Relaxed structures from a DFT study of CHCCHCHC adsorbed on Pt(111)

They can include metastable forms and reference structures, such as a clean host or a free molecule. Learned potentials proposed many of the starting structures, and made any amorphous part.

A slab (C5H3Pt76), relaxed in rev-vdW-DF2 with the first 38 atoms held:
84
Lattice="12.1874 0 0 -6.0937 10.5546 0 0 0 25" pbc="T T F"
Pt 0 0 6
Pt 4.811 0.555 6
Pt 9.622 1.111 6
Pt 2.245 1.667 6
Pt 7.056 2.222 6
Pt -0.321 2.777 6
Pt 4.49 3.333 6
Pt 9.301 3.889 6
Pt 1.924 4.444 6
Pt 6.735 5 6
Pt -0.641 5.555 6
Pt 4.169 6.111 6
Pt -3.207 6.666 6
Pt 1.604 7.222 6
Pt 6.414 7.777 6
Pt -0.962 8.333 6
Pt 3.849 8.888 6
Pt -3.528 9.444 6
Pt 1.283 9.999 6
Pt 3.207 0.37 8.283
Pt 8.018 0.926 8.283
Pt 0.641 1.481 8.283
Pt 5.452 2.037 8.283
Pt 10.263 2.592 8.283
Pt 2.886 3.148 8.283
Pt 7.697 3.703 8.283
Pt 0.321 4.259 8.283
Pt 5.132 4.814 8.283
Pt -2.245 5.37 8.283
Pt 2.566 5.925 8.283
Pt 7.377 6.481 8.283
Pt 0 7.036 8.283
Pt 4.811 7.592 8.283
Pt -2.566 8.147 8.283
Pt 2.245 8.703 8.283
Pt -5.132 9.258 8.283
Pt -0.321 9.814 8.283
Pt 4.49 10.369 8.283
Pt 11.228 1.288 10.534
Pt 1.287 2.952 10.527
Pt -1.286 4.067 10.53
Pt 8.339 5.183 10.525
Pt 0.968 5.73 10.535
Pt 5.774 6.295 10.538
Pt 3.198 7.397 10.534
Pt 5.451 9.07 10.536
Pt 2.881 10.18 10.524
Pt 1.628 0.158 10.571
Pt 6.409 0.749 10.57
Pt 3.863 1.85 10.568
Pt 8.634 2.401 10.567
Pt 6.092 3.513 10.576
Pt 3.544 4.604 10.568
Pt -1.591 6.864 10.558
Pt -4.159 7.976 10.56
Pt 0.614 8.512 10.572
Pt -1.915 9.636 10.571
Pt 9.648 1.108 12.833
Pt 2.196 1.694 12.811
Pt -0.319 2.777 12.832
Pt 9.336 3.892 12.835
Pt 1.914 4.464 12.842
Pt 6.754 5.059 12.831
Pt -0.63 5.53 12.832
Pt 4.159 6.149 12.837
Pt -3.215 6.615 12.811
Pt 1.597 7.218 12.84
Pt 6.394 7.788 12.84
Pt 3.86 8.896 12.829
Pt 1.346 9.976 12.812
Pt -6.087 10.552 12.834
Pt 4.819 0.567 12.88
Pt 7.158 2.272 12.965
Pt 4.456 3.448 12.966
Pt -0.969 8.285 12.969
Pt -3.545 9.405 12.969
C 5.488 2.125 14.061
C -2.156 9.075 14.519
C -1.609 10.343 14.704
H -2.447 8.403 15.335
C 5.371 1.852 15.46
C 4.839 0.618 15.791
H 5.688 2.593 16.198
H 4.697 0.293 16.825

A slab (C5H3Pt76), relaxed in rev-vdW-DF2 with the first 38 atoms held:
84
Lattice="12.1874 0 0 -6.0937 10.5546 0 0 0 25" pbc="T T F"
Pt 0 0 6
Pt 4.811 0.555 6
Pt 9.622 1.111 6
Pt 2.245 1.667 6
Pt 7.056 2.222 6
Pt -0.321 2.777 6
Pt 4.49 3.333 6
Pt 9.301 3.889 6
Pt 1.924 4.444 6
Pt 6.735 5 6
Pt -0.641 5.555 6
Pt 4.169 6.111 6
Pt -3.207 6.666 6
Pt 1.604 7.222 6
Pt 6.414 7.777 6
Pt -0.962 8.333 6
Pt 3.849 8.888 6
Pt -3.528 9.444 6
Pt 1.283 9.999 6
Pt 3.207 0.37 8.283
Pt 8.018 0.926 8.283
Pt 0.641 1.481 8.283
Pt 5.452 2.037 8.283
Pt 10.263 2.592 8.283
Pt 2.886 3.148 8.283
Pt 7.697 3.703 8.283
Pt 0.321 4.259 8.283
Pt 5.132 4.814 8.283
Pt -2.245 5.37 8.283
Pt 2.566 5.925 8.283
Pt 7.377 6.481 8.283
Pt 0 7.036 8.283
Pt 4.811 7.592 8.283
Pt -2.566 8.147 8.283
Pt 2.245 8.703 8.283
Pt -5.132 9.258 8.283
Pt -0.321 9.814 8.283
Pt 4.49 10.369 8.283
Pt 1.6 0.19 10.528
Pt 6.422 0.756 10.537
Pt 11.214 1.298 10.528
Pt 8.65 2.422 10.533
Pt 1.272 2.971 10.524
Pt -1.308 4.089 10.533
Pt 0.945 5.755 10.527
Pt 0.648 8.517 10.527
Pt -1.923 9.649 10.53
Pt 2.893 10.172 10.527
Pt 3.865 1.887 10.561
Pt 6.096 3.554 10.595
Pt 3.537 4.634 10.565
Pt 8.293 5.206 10.613
Pt 5.768 6.301 10.591
Pt -1.637 6.859 10.558
Pt 3.235 7.364 10.622
Pt -4.169 7.962 10.556
Pt 5.454 9.06 10.551
Pt -0.03 0.069 12.831
Pt 4.82 0.573 12.832
Pt 9.604 1.138 12.831
Pt 2.187 1.682 12.821
Pt 7.058 2.231 12.828
Pt -0.351 2.805 12.825
Pt 9.312 3.887 12.83
Pt 1.837 4.46 12.792
Pt -0.642 5.583 12.838
Pt -0.931 8.389 12.828
Pt -3.498 9.529 12.821
Pt 1.291 10.022 12.829
Pt 4.396 3.259 12.918
Pt 1.568 7.268 12.851
Pt 6.407 7.941 12.882
Pt 3.825 8.949 12.854
Pt 6.722 5.029 13.017
Pt 4.069 6.166 13.03
Pt -3.064 6.746 12.963
C 7.497 6.652 14.027
C 4.288 4.486 14.486
C 5.447 5.239 14.613
H 3.538 4.362 15.276
C 7.063 6.783 15.393
C 5.957 6.035 15.697
H 7.552 7.478 16.078
H 5.448 6.062 16.663

A slab (C5H3Pt76), relaxed in rev-vdW-DF2 with the first 38 atoms held:
84
Lattice="12.1874 0 0 -6.0937 10.5546 0 0 0 25" pbc="T T F"
Pt 0 0 6
Pt 4.811 0.555 6
Pt 9.622 1.111 6
Pt 2.245 1.667 6
Pt 7.056 2.222 6
Pt -0.321 2.777 6
Pt 4.49 3.333 6
Pt 9.301 3.889 6
Pt 1.924 4.444 6
Pt 6.735 5 6
Pt -0.641 5.555 6
Pt 4.169 6.111 6
Pt -3.207 6.666 6
Pt 1.604 7.222 6
Pt 6.414 7.777 6
Pt -0.962 8.333 6
Pt 3.849 8.888 6
Pt -3.528 9.444 6
Pt 1.283 9.999 6
Pt 3.207 0.37 8.283
Pt 8.018 0.926 8.283
Pt 0.641 1.481 8.283
Pt 5.452 2.037 8.283
Pt 10.263 2.592 8.283
Pt 2.886 3.148 8.283
Pt 7.697 3.703 8.283
Pt 0.321 4.259 8.283
Pt 5.132 4.814 8.283
Pt -2.245 5.37 8.283
Pt 2.566 5.925 8.283
Pt 7.377 6.481 8.283
Pt 0 7.036 8.283
Pt 4.811 7.592 8.283
Pt -2.566 8.147 8.283
Pt 2.245 8.703 8.283
Pt -5.132 9.258 8.283
Pt -0.321 9.814 8.283
Pt 4.49 10.369 8.283
Pt 6.426 0.75 10.526
Pt 11.242 1.29 10.538
Pt 3.853 1.865 10.534
Pt 1.281 2.958 10.532
Pt 3.53 4.638 10.537
Pt 0.961 5.746 10.525
Pt 3.202 7.412 10.535
Pt 5.457 9.071 10.527
Pt 2.889 10.186 10.531
Pt 1.634 0.157 10.58
Pt 8.677 2.423 10.558
Pt 6.109 3.536 10.558
Pt -1.295 4.072 10.565
Pt 8.352 5.199 10.57
Pt 5.789 6.284 10.564
Pt -1.605 6.863 10.573
Pt -4.157 7.966 10.571
Pt 0.605 8.522 10.581
Pt -1.923 9.63 10.572
Pt 0.026 0.022 12.843
Pt 4.846 0.648 12.812
Pt 9.654 1.095 12.84
Pt 2.254 1.722 12.837
Pt 7.064 2.198 12.83
Pt -0.293 2.778 12.846
Pt 4.475 3.365 12.845
Pt 1.937 4.468 12.831
Pt -0.573 5.563 12.811
Pt 4.157 6.141 12.839
Pt 1.608 7.251 12.837
Pt 6.378 7.832 12.814
Pt 3.854 8.902 12.833
Pt 1.329 10.026 12.837
Pt -3.205 6.656 12.884
Pt 9.346 3.813 12.956
Pt 6.667 4.984 12.954
Pt -0.913 8.426 12.977
Pt -3.495 9.543 12.975
C 8.318 5.112 14.077
C -2.324 8.714 14.519
C -2.866 7.448 14.702
H -2.034 9.383 15.338
C 8.434 5.388 15.476
C -3.221 6.625 15.796
H 8.115 4.651 16.216
H -3.079 6.959 16.827

A slab (C5H3Pt76), relaxed in rev-vdW-DF2 with the first 38 atoms held:
84
Lattice="12.1874 0 0 -6.0937 10.5546 0 0 0 25" pbc="T T F"
Pt 0 0 6
Pt 4.811 0.555 6
Pt 9.622 1.111 6
Pt 2.245 1.667 6
Pt 7.056 2.222 6
Pt -0.321 2.777 6
Pt 4.49 3.333 6
Pt 9.301 3.889 6
Pt 1.924 4.444 6
Pt 6.735 5 6
Pt -0.641 5.555 6
Pt 4.169 6.111 6
Pt -3.207 6.666 6
Pt 1.604 7.222 6
Pt 6.414 7.777 6
Pt -0.962 8.333 6
Pt 3.849 8.888 6
Pt -3.528 9.444 6
Pt 1.283 9.999 6
Pt 3.207 0.37 8.283
Pt 8.018 0.926 8.283
Pt 0.641 1.481 8.283
Pt 5.452 2.037 8.283
Pt 10.263 2.592 8.283
Pt 2.886 3.148 8.283
Pt 7.697 3.703 8.283
Pt 0.321 4.259 8.283
Pt 5.132 4.814 8.283
Pt -2.245 5.37 8.283
Pt 2.566 5.925 8.283
Pt 7.377 6.481 8.283
Pt 0 7.036 8.283
Pt 4.811 7.592 8.283
Pt -2.566 8.147 8.283
Pt 2.245 8.703 8.283
Pt -5.132 9.258 8.283
Pt -0.321 9.814 8.283
Pt 4.49 10.369 8.283
Pt 1.609 0.186 10.535
Pt 6.417 0.748 10.533
Pt 11.226 1.286 10.534
Pt 8.657 2.413 10.533
Pt 1.28 2.963 10.534
Pt -1.295 4.077 10.531
Pt 0.952 5.737 10.532
Pt 3.206 7.396 10.527
Pt 0.63 8.512 10.527
Pt -1.928 9.637 10.532
Pt 2.894 10.175 10.531
Pt 3.867 1.881 10.577
Pt 6.099 3.544 10.589
Pt 3.542 4.61 10.57
Pt 8.308 5.194 10.609
Pt 5.783 6.295 10.584
Pt -1.641 6.847 10.559
Pt -4.175 7.957 10.575
Pt 5.466 9.047 10.561
Pt -0.01 0.029 12.834
Pt 4.819 0.546 12.829
Pt 9.624 1.103 12.832
Pt 2.208 1.675 12.835
Pt 7.08 2.188 12.812
Pt -0.324 2.789 12.83
Pt 9.332 3.859 12.826
Pt 1.89 4.455 12.828
Pt -0.641 5.564 12.833
Pt 4.098 6.146 12.806
Pt 1.59 7.238 12.828
Pt -0.94 8.351 12.832
Pt 3.843 8.905 12.838
Pt -3.503 9.508 12.831
Pt 1.292 9.991 12.821
Pt 4.432 3.284 12.999
Pt 6.689 4.961 13.018
Pt -3.112 6.709 12.964
Pt 6.395 7.87 12.958
C 7.448 6.559 14.078
C 4.959 3.68 14.857
C 5.974 4.57 14.899
C 7.274 6.465 15.498
H 4.416 3.256 15.709
C 6.5 5.414 15.92
H 7.7 7.22 16.163
H 6.23 5.255 16.968

A slab (C5H3Pt76), relaxed in rev-vdW-DF2 with the first 38 atoms held:
84
Lattice="12.1874 0 0 -6.0937 10.5546 0 0 0 25" pbc="T T F"
Pt 0 0 6
Pt 4.811 0.555 6
Pt 9.622 1.111 6
Pt 2.245 1.667 6
Pt 7.056 2.222 6
Pt -0.321 2.777 6
Pt 4.49 3.333 6
Pt 9.301 3.889 6
Pt 1.924 4.444 6
Pt 6.735 5 6
Pt -0.641 5.555 6
Pt 4.169 6.111 6
Pt -3.207 6.666 6
Pt 1.604 7.222 6
Pt 6.414 7.777 6
Pt -0.962 8.333 6
Pt 3.849 8.888 6
Pt -3.528 9.444 6
Pt 1.283 9.999 6
Pt 3.207 0.37 8.283
Pt 8.018 0.926 8.283
Pt 0.641 1.481 8.283
Pt 5.452 2.037 8.283
Pt 10.263 2.592 8.283
Pt 2.886 3.148 8.283
Pt 7.697 3.703 8.283
Pt 0.321 4.259 8.283
Pt 5.132 4.814 8.283
Pt -2.245 5.37 8.283
Pt 2.566 5.925 8.283
Pt 7.377 6.481 8.283
Pt 0 7.036 8.283
Pt 4.811 7.592 8.283
Pt -2.566 8.147 8.283
Pt 2.245 8.703 8.283
Pt -5.132 9.258 8.283
Pt -0.321 9.814 8.283
Pt 4.49 10.369 8.283
Pt 1.615 0.186 10.532
Pt 6.44 0.737 10.524
Pt 11.236 1.314 10.532
Pt 3.87 1.859 10.523
Pt 8.677 2.415 10.537
Pt 1.293 2.984 10.524
Pt -1.271 4.101 10.545
Pt 5.785 6.296 10.548
Pt -4.144 7.963 10.537
Pt 5.439 9.08 10.545
Pt -1.899 9.627 10.536
Pt 6.126 3.539 10.559
Pt 3.542 4.648 10.557
Pt 8.351 5.204 10.581
Pt 0.959 5.78 10.595
Pt -1.639 6.852 10.608
Pt 3.205 7.412 10.567
Pt 0.648 8.493 10.584
Pt 2.914 10.168 10.58
Pt 0.03 0.071 12.814
Pt 4.845 0.559 12.829
Pt 9.646 1.152 12.842
Pt 2.271 1.696 12.818
Pt 7.088 2.203 12.836
Pt -0.3 2.812 12.836
Pt 4.512 3.287 12.825
Pt 9.351 3.874 12.841
Pt 1.917 4.422 12.829
Pt 4.196 6.018 12.841
Pt 6.491 7.915 12.776
Pt -3.463 9.528 12.83
Pt 1.275 10.027 12.827
Pt 6.754 4.914 12.931
Pt -0.638 5.59 12.878
Pt -0.959 8.337 12.868
Pt 1.663 7.21 13.044
Pt 3.869 8.966 12.975
Pt -3.194 6.674 13.118
C 7.182 6.527 14.042
C 4.218 7.144 14.494
C 2.967 7.801 14.516
C 6.561 6.7 15.341
H 2.541 8.297 15.398
C 5.23 7.021 15.523
H 7.2 6.607 16.226
H 4.886 7.174 16.552
